{"compound": "BiSbTe3", "space_group": "R3m", "system": "sheet, 2 layers", "method": "HSE06+D3(BJ)", "calculated lowest direct bandgap [eV]": 0.729}
{"compound": "PtCu5", "space_group": "P-3m1", "system": "(10-10) surface, 9.1 Å film", "method": "MEAM (force field)", "γ_surf [J/m²]": 1.4}